Computed values

| compound | space group | theory | remark | formation enthalpy [eV per atom] |
|---|---|---|---|---|
| Hf3S3Se2Te | P3m1 | DFT (LDA) | doubtful: it includes the strain energy of another functional's geometry | -1.40 |
| InNaS2 | I-42d | PET-OMAD-S (machine-learned potential) | - | -0.86 |
| Zr4CN3 | Pmmm | DFT (PBEsol) | - | -1.71 |
| CaC4O4 | I41/amd | r²SCAN+D3(BJ) | - | -1.28 |